According to BLYP, SrCaTi2O6 (space group I-42m) (-1.2% biaxial strain in the (001) plane) has a computed minimum direct energy gap of 2.323 eV.

According to PBE+D3, rhombohedral Al2NP (space group #160) has a heat of formation of -0.76 eV atom⁻¹.

According to LDA (VWN), HgCd3S3Se (space group P3m1) has a computed minimum direct energy gap of 0.219 eV.

At the PBE level, rhombohedral CoMo (space group #166) shows a DOS within ~0.4 eV of EF of 1.127 states/eV per atom and a highest spin magnetic moment among all atomic sites of 0.985 μB.

According to rSCAN, orthorhombic Al2NiPt (space group #31) (-3% (100) biaxial strain) has a DOS within ~0.2 eV of EF of 0.305 states/eV per atom.

According to PBE, tetragonal CdGeS2 (space group #140) has a heat of formation of -0.12 eV atom⁻¹.

At the HSE06@PBE level, monoclinic Sn2PbO3 (space group #11) shows a computed band gap of 0.70 eV.

At the PET-MAD-S 1.6 (machine-learned potential) level, monoclinic TiHfSi2O8 (space group #6) ((001)-plane biaxial strain: -3%, cell clamped out of plane) shows an energy relative to the unstrained structure of 32.72 meV/atom and an avg. in-plane stress (+ = tension) of -19.06 GPa.

At the PBE level, rutile germanium dioxide (space group #136) shows a computed band gap of 1.23 eV. When it is measured, the optical gap is 5.35 eV (rutile, direct-allowed transition).

According to PBEsol, orthorhombic HfAl2CaO6 (space group #44) (under 3 GPa pressure) has a volume of 9.8 Å³ per atom.

According to PBE, In6SbAs2P3 (space group P31m) (-1% biaxial strain in the (0001) plane) has a lattice constant a of 7.432 angstrom, a cell length c of 7.178 angstrom, a volumetric mass density of 5.096 g/cc, a mean distance to the closest neighbouring atom of 2.618 angstrom, a shortest As–X distance (X in the first shell) of 2.627 angstrom and a distance from As to its farthest first-shell neighbor of 2.691 angstrom.

According to PBE+D3(BJ), tetragonal SnZnO2 (space group #107) has a single-crystal elastic constant C11 of 112.2 GPa, a single-crystal elastic constant C12 of 117.2 GPa, a single-crystal elastic constant C13 of 51.93 GPa, a single-crystal elastic constant C33 of 150.8 GPa and a single-crystal elastic constant C44 of 21.85 GPa.

According to PBEsol, rhombohedral TaTiCSi (space group #160) has a volume of 13.3 Å³ per atom.

According to EAM (force field), rhombohedral Co9MoTa2 (space group #160) has a wavenumber of the lowest-lying optical phonon at the Brillouin zone centre (negative if imaginary) of 81.51 cm-1.

According to rVV10, hexagonal MoZrTe4 (space group #187) has a volume of 29.1 Å³ per atom.

According to MACE-MPA-0 (machine-learned potential), CoNiAl2 (space group P4/mmm) (at 8 GPa) has a volume of 11.3 Å³ per atom.

At the r²SCAN level, beta1-Cu3Al (space group Fm-3m) shows a DOS within ~0.2 eV of EF of 0.259 states/eV per atom and a mean magnitude of the group velocity on the Fermi surface of 12.24 10⁵ m/s.

At the HSE06 level, a two-dimensional structure of CdP2SnS6 shows a computed minimum direct energy gap of 3.017 eV.

According to GW (G0W0 from PBEsol), trigonal sulfur (space group #152) (+2.25% (0001) biaxial strain) has a computed band gap of 3.27 eV. When unstrained S (Fddd) is measured, the band gap is 2.5 eV.

According to PBE, trigonal NbSiC2 (space group #156) (ordering with P3m1 symmetry, 12% of pairs unlike) has a volume of 12.3 Å³ per atom.

At the PBE level, baddeleyite-type TaNO (uniaxial strain ∥ [100]: +2%) shows an energy relative to the unstrained structure of 4.133 meV/atom and an applied uniaxial stress (σ > 0 for tension) of 6.257 GPa.

According to TPSS, zinc-blende CdSe (space group F-43m) has a computed band gap of 0.71 eV. In experiments on it, the band gap is 1.7 eV (zincblende, 300 K).

At the PBEsol level, Cd5ZnS5Se (space group P31m) shows a θD from the mean sound velocity of 226.1 K.

At the PBE+D3 level, monoclinic GeSi2N4 (space group #11) (-3.6% (001) biaxial strain) shows a computed minimum direct energy gap of 3.730 eV.

At the LDA level, trigonal Zn2STe (space group #156) shows a CBM effective mass of 0.11 m_0.

According to PBEsol, a two-dimensional structure of Ge2CO2 has a wavenumber of the lowest-lying optical phonon at the Brillouin zone centre (negative if imaginary) of 166.0 cm-1.

According to GW (G0W0 from PBE), trigonal LuScO3 (space group #156) (remark: doubtful) has a computed band gap of 4.39 eV.

At the r²SCAN level, monoclinic TiHfY2O7 (space group #8) shows a shortest Y–X distance (X in the first shell) of 2.191 angstrom and a distance from Y to its farthest first-shell neighbor of 2.602 angstrom.

According to r²SCAN, a two-dimensional structure of Bi2Br3I3 (+2.4% in-plane uniaxial strain perpendicular to the shortest lattice vector) (remark: doubtful) has an ionization potential of 7.06 eV.

According to r²SCAN, orthorhombic FeMg3Si2O8 (space group #26) (uniaxial strain ∥ [010]: +2.25%) has a highest spin magnetic moment among all atomic sites of 3.658 μB, an energy relative to the unstrained structure of 4.263 meV/atom and an applied uniaxial stress (σ > 0 for tension) of 6.080 GPa.

According to optB88-vdW, orthorhombic InB7N8 (space group #35) has a computed band gap of 2.64 eV.

At the rigid-ion Morse (force field) level, Mg2SnGeO6 (space group R3) (+4.5% shear strain between [1-100] and [0001]) shows an energy relative to the unstrained structure of 3.811 meV/atom and a shear component of the stress tensor of 2.503 GPa.